Simulation summary

1. monoclinic RuLa$_2$CaO$_6$ [P2$_1$/c, No. 14], substitutional Sn impurity at the Ca site (Sn$_{Ca}$), 1/4 substitution: EV93 net spin moment of the cell 5.999 μB, largest spin moment on one atom 1.421 μB
2. hexagonal AlLa$_3$BeS$_7$ [P6$_3$, No. 173]: HSE06 lattice constant a 10.16 Å, lattice constant c 5.991 Å
3. trigonal ReAcMgO$_6$ [P312, No. 149], (11$\bar{2}$0) face, 10.5 Å thick film: r2SCAN ionization potential 6.50 eV
4. orthorhombic Pb$_5$InCu$_4$Ti$_6$ [Amm2, No. 38]: HISS density of states within about 0.4 eV of the Fermi level 0.457 states/eV per atom